Computed values

Ba2SrMnReO8 (R3m) was studied in optB88-vdW (remark: doubtful: it includes the strain energy of another functional's geometry), where its energy of mixing from Ba2SrMn2O8 and Ba2SrRe2O8 in the R-3m structure equals -4.509 meV/atom.